Ti9N7 in C2/m was studied in r²SCAN, where its enthalpy of formation equals -1.79 eV atom⁻¹.